{"formula": "In2PSb", "sg": "P21/m", "case": "(001) surface, 10.8 Å film", "xc": "DFT (r2SCAN)", "mean distance to the nearest neighbour [Å]": 2.790, "distance between the film's outermost nuclei [Å]": 8.225, "shortest distance between two atoms [Å]": 2.720}